First-principles data

crystal; space group; case; theory; remark; result; experimental value
Cu8As; I4/mmm; -; phonons alone in r2SCAN, at 300 K; -; "electron MFP at 300 K (r²SCAN, incl. SOC correction if any) 11.1 nm; phonon-limited electrical resistivity at 300 K (r2SCAN, including any spin-orbit correction) 9.66 μΩ cm"; -
dolomite-type BaTi(BO3)2; R-3; -; HSE06; -; "calculated minimum vertical gap between the valence and conduction bands 4.24 eV; calculated band gap in the presence of spin-orbit coupling 4.24 eV"; -
Mg2Cd5In5; C2/m; -; r2SCAN; -; "shear modulus G 7 GPa; Young's modulus 19 GPa"; -
MnMoN2; Pbcm; (112)-oriented surface; r2SCAN; perhaps lowered by a distortion; surface energy γ 2.3 J m-2; -
Mg3In2Se6; R3; -; r2SCAN+rVV10; -; "shear modulus G 15 GPa; Young's modulus 40 GPa"; -
Zr2SnO6; P-31m; gap: HSE06; the Bethe-Salpeter equation (on r2SCAN's bands, from HSE06's gap); -; E_opt (lowest bright exciton, band gap from HSE06) 4.40 eV; -
In3VO7; Cmcm; -; r2SCAN; -; ε∞ (r2SCAN) 6.09; -
Ge2AsS2; C2/m; -; vdW-DF-cx; -; "density ρ 4.33 g cm⁻³; formation energy ΔEcp relative to the most competing phases 134 meV atom⁻¹; density of states at the Fermi level 0.29 per eV per atom"; -
Zr2Ir; I4/mcm; (110)-oriented surface; r2SCAN; -; electron work function 3.4 eV; -
Ca2Rh3Si5; C2/c; -; phonons alone in r2SCAN, at 300 K; -; r2SCAN electron mean free path at 300 K 4.6 nm; -
Na2Mg3F8; C2/m; -; r2SCAN+rVV10; -; "shear modulus G 26 GPa; Young's modulus 67 GPa"; -
SbSiTe3; R-3; -; r2SCAN+D4; -; magnetic moment per atom 0.0 μB/atom; -
zircon-type hafnium(IV) silicate; -; -; PBEsol; -; ΔHf -3.2 eV atom⁻¹; formation enthalpy = -3.5422 eV/atom (hafnon (zircon structure), 298 K, drop solution calorimetry)
ZnAl2GeN4; I-42m; -; derived from AMSET without the carriers' screening of phonons (r2SCAN's bands fitted to HSE06's, with spin-orbit coupling), and from the phonons' Boltzmann equation (r2SCAN+rVV10); -; n-type zT_max at 600 K with κ_lat extrapolated from 300 K 0.0058; -
Li2(OH)I; Pnma; -; HSE06; -; calculated energy band gap 5.5 eV; -
YAgSb2; P4/nmm; -; r2SCAN; -; volume per atom 25 Å³/atom; -
BaIn2Te4; Cccm; -; r2SCAN, of the electrons alone, at long wavelengths; -; "Δn 0.427; n 2.732"; -
CuNbO3; C2/m; -; r2SCAN+U; -; "density ρ 4.94 g cm⁻³; formation energy ΔEcp relative to the most competing phases 23 meV atom⁻¹"; -
Al6MoO12; R-3; -; r2SCAN, Reuss's bound at 300 K; -; bulk modulus in the Reuss approximation at T = 300 K from the r2SCAN meta-GGA 229.4 GPa; -
Pd2NbAl; Fm-3m; -; r2SCAN; -; "degree of current spin polarization (negative when minority-spin dominated) 0.00 %; minimum directional plasma frequency 4.11 eV; ωp (maximum over directions) 4.11 eV; ρλ figure of merit 12.7 10⁻¹⁶ Ω m²; (ρλ)_min (best transport axis) 12.7 10⁻¹⁶ Ω m²; resistivity–mean free path product along the least favorable axis 12.7 10⁻¹⁶ Ω m²"; -
Mg2SeS; P-4m2; -; G0W0 from r2SCAN, with spin-orbit coupling where it matters, at 300 K; -; p-type DOS effective mass md* at the G₀W₀ level 1.32 m_e; -
ThCu2Si2; I4/mmm; -; r2SCAN; -; volume per atom 17 Å³/atom; -
ThCr2Si2-type ScCo2Si2; -; -; r2SCAN; -; bulk modulus B 172 GPa; -
BeGeN2; Pna21; -; strained cells' levels (r2SCAN, without spin-orbit coupling); -; DP constant for holes 2.6 eV; -